GGA-PBEsol run on hydroxylated monoclinic HfO2(-111), with 2.3 terminal OH and 2.3 bridging OH per nm², band of the Al-O stretch of O bonded to Al and two Hf (mixed with the skeletal bend at Hf bonded to C and six O; one mode per cell) at the reacting site after the step O-H* + AlMe3 → O-AlMe2* + CH4, 1.3 nm² cell (remark: not checked against measurements; the product may have lower forms) finished: IR band intensity per simulation cell (electric field along the surface normal) = 100 km/mol
r²SCAN+rVV10 run on polar Pca2_1 ZrO2(001) slab between the Ti faces of two TiN(111) electrodes shorted together, 8 cation planes thick, rock-salt TiN strained to fit the film, abrupt single-domain model, polarization counted from cubic fluorite, with 1/2 O removed and 1/2 F added for each outermost cation at its top interface, at the bottom electrode (remark: this method missed its lab check; a band edge is near the Fermi level in r2SCAN+rVV10, so carriers may spill into the film; includes any change in the interface's bonding) finished: effective screening length λ_eff = 0.058 Å
HSE run on hexagonal La2O3 (P-3m1), Hf on La's site next to a vacancy of La, charge +1, spin 1/2, about C1 symmetry, nucleus: Hf with 6 O at 2.09 to 2.17 Å, part of the defect, 3.99 Å from the atom with the most spin (remark: a lower, rearranged state exists; the isotropic part lacks core polarization) finished: principal component of A(¹⁷⁷Hf) with the smallest absolute value = -0.27 MHz, intermediate-magnitude principal value of the ¹⁷⁷Hf hyperfine tensor = -0.36 MHz, ¹⁷⁷Hf A-tensor eigenvalue of largest magnitude = -0.39 MHz
RPBE//rev-vdW-DF2 run on SiH2Cl on NiSi(111) (Ni/Si termination) precovered by N,N′-dimethylacetamidinate at 1.9 per nm², 1.54 nm² cell, Me-amd: N,N'-dimethylacetamidinate (remark: the same calculation in rev-vdW-DF2 missed its lab check on clean surfaces; the layer rearranges into a higher form than its reference, and a lower one may exist; the search may have missed a lower arrangement of the layer) finished: formation energy relative to SiH4(g), HCl(g) and H2(g) = -1.57 eV
r²SCAN + harmonic transition-state theory run on near-interface V_O at Si(001)/SiO2, interface model 3, 0.1 Å into the amorphous SiO2 from interface 1, total charge 0, reaction: Si-Si + H2O → Si-OH + H-Si (remark: one path at one site in one model; only H's modes are counted; no tunnelling; not checked against measurements) finished: kH/kD for the forward reaction at 125 °C = 3.9, kH/kD for the forward reaction at 400 °C = 2.4, kH/kD for the reverse reaction at 125 °C = 1.8, kH/kD for the reverse reaction at 400 °C = 1.6
B3LYP-D4/C-PCM with no outer waters run on [Ce(C2H4O7P2)(H2O)4]⁻(aq), roughly pentagonal bipyramidal, doublet, ligand bound by 3 phosphoryl O, protonated at alcohol O; ligand, in any protonation state: 1-hydroxyethane-1,1-diphosphonate finished: largest harmonic wavenumber = 3835 cm^-1
HSE06 on r²SCAN geometries run on amorphous phase of In-Ga-Zn-O with 3:2:1 cation stoichiometry, O atom (bonded to 2 In and 2 Zn; 3.54 Å from the defect) at an O vacancy holding one H (charge +1; as H on metal; the missing O was bonded to 1 In, 2 Ga and 1 Zn; nearest metals Ga at 1.9 Å, In at 2.4 Å, Zn at 2.5 Å, Ga at 2.6 Å and Ga at 3.5 Å) (remark: such values missed their lab check; a learned potential made the glass) finished: ¹⁷O quadrupole coupling constant (C_Q) = 3.36 MHz
LAK on r²SCAN geometries run on amorphous phase of In-Ga-Zn-O with 1:4:1 cation stoichiometry, O atom (bonded to 2 Ga and 2 Zn at 1.83 to 2.14 Å), pristine, quenched model 5 (remark: such values missed their lab check; a learned potential made the glass) finished: ¹⁷O quadrupole coupling constant (C_Q) = -2.60 MHz